{"formula": "pristine (-111) facet of m-HfO2", "case": "C atom (in C6H4N3; bonded to H and 2 C; one of 4 alike) of reacted benzotriazole (split into C6H4N3 (on Hf) and H (on O)), coverage = 0.76/nm2", "xc": "HSE06 ΔSCF on r2SCAN+rVV10 geometries", "remark": "its lab check passed, but had no case like this; other products may be lower", "core-level C 1s binding energy (from the vacuum level of the adsorbate-free surface, calibrated to one measured line) [eV]": 289.81}
{"formula": "ZnMgO2", "sg": "Pmc2_1", "case": "point defect Mo_i, ordered alloy", "xc": "DD-RSH-CAM", "remark": "a lower state may be missing; the guest may have taken a host atom's site; less sure for a partly filled d or f shell; the host's gap may be too wide; this method missed its lab check", "transition level above valence band (+4/+3) [eV]": 2.89, "transition level below conduction band (+4/+3) [eV]": 2.84}
{"formula": "nickel (Ni)", "sg": "Fm-3m", "case": "free-standing (100) slab, 0.69 nm thick,, 4-atomic-layer-thick film", "xc": "r2SCAN on rescaled PBEsol geometries", "largest atomic magnetic moment [μB]": 0.81, "lowest atomic magnetic moment (negative if opposed to the largest) [μB]": 0.75, "net sum of the atomic magnetic moments (per 4-atom cell) [μB]": 3.12}
{"formula": "reaction Ru(PhEt)* → Ru(cyclo[C(CH2CH2)CHCHCHCHCH])* + H* on Ru(10-15)", "case": "PhEt: ethylbenzene", "xc": "harmonic transition-state theory on r2SCAN+rVV10//rev-vdW-DF2", "remark": "the same calculation in rev-vdW-DF2 missed its lab check on barriers; an adsorbate's ring lies on the surface, and has nearly left its metal", "log10 of the forward rate constant in s⁻¹ (200 °C)": 8.8, "log10 of the forward rate constant in s⁻¹ (300 °C)": 9.4, "log10 of the forward rate constant in s⁻¹ (400 °C)": 9.9}
{"formula": "RuCp2 adsorbed on fluorinated wurtzite ZnO(0001), with 5.6 bridging F per nm²", "case": "coverage 0.92 per nm², intact", "xc": "r2SCAN+rVV10", "remark": "not checked against measurements; the slab has an unscreened polarization field; a bond of the surface opens", "adsorption energy (negative if bound) [eV]": -1.31}
{"formula": "Si on Zn's site near the interface of amorphous Al2O3 on ZnO(11-20)", "case": "ZnO side of interface 1, d = 2.4 Å", "xc": "r2SCAN", "remark": "one site in one model; shallow levels aren't counted", "stable charge across the gap of ZnO [e]": 2}
{"formula": "pristine Ir(111)", "case": "band of the bend of CH bonded to two C and Pt (mixed with the bend of CH bonded to two C and Ir; C-C stretch of CH bonded to two C and Pt; the 2nd highest in wavenumber of 4 such; one mode per cell) at the reacting site after the step Pt(MeCp)Me3 → Pt(MeCp)Me2* + Me*, in-plane cell area of 1.0 nm²", "xc": "r2SCAN+rVV10", "remark": "other bonds also changed, which the equation doesn't show; the product may have lower forms", "share of the named motion in the band [%]": 54}
{"formula": "molybdenum mononitride (MoN)", "sg": "Pnma", "case": "point defect Re_i", "xc": "PBEsol on r2SCAN geometries", "remark": "not checked against measurements; the perfect host can distort, which makes this less sure", "solution energy (against bulk Re) [eV]": 8.09}
{"formula": "α-cristobalite SiO2(101) with 4.9 single silanols per nm²", "case": "band of the antisymmetric deformation of CH3 bonded to Al (2 modes per cell) at the reacting site after the step O-SiMe3* + AlMe2(OiPr) → O-AlMe(OiPr)* + SiMe4 (earlier: SiMe3(NMe2) binds at O-H and loses NMe2 as HNMe2), 1.6 nm² cell", "xc": "r2SCAN+rVV10", "remark": "not checked against measurements; the product may have lower forms", "infrared intensity (per cell, field normal to the surface) [km/mol]": 0.3}
{"formula": "7-cation-layer α-Al2O3(0001) slab (corundum, R-3c) in vacuum", "case": "indexed on a 4.8 × 4.8 × 13.0 Å cell, 2×2 supercell, clean, 1 La substituting for Al per 78 Å² cell in the second cation layer", "xc": "PBEsol on r2SCAN+rVV10 geometries", "remark": "the same calculation in r2SCAN+rVV10 missed its lab check", "segregation energy from the film's middle (negative if favorable) [eV per La]": -1.516}
{"formula": "cobalt disilicide (CoSi2)", "sg": "Fm-3m", "case": "brittle cleavage on a (111) plane containing an interstitial carbon layer, fluorite-type structure, 2.05 C per nm² (1 per 4 primitive surface cells), charge-neutral cell, cleaved between atomic planes 1.53 Å apart, Si-terminated on both sides", "xc": "r2SCAN+rVV10 on r2SCAN geometries", "remark": "not checked against measurements", "change in the rigid work of separation per C atom (from the pure crystal's) [eV]": -0.43, "peak traction (in rigid separation, estimated at r2SCAN's peak opening) [GPa]": 30.5, "relative change in the peak traction (from the pure crystal's, estimated at r2SCAN's peak opening) [%]": -4.3}
{"formula": "TiAl3", "sg": "I4/mmm", "case": "Sb on Al's site, the lowest of the inequivalent sites", "xc": "optB86b-vdW on r2SCAN geometries", "remark": "not checked against measurements", "solution energy (against bulk Sb and bulk Al) [eV]": 0.25}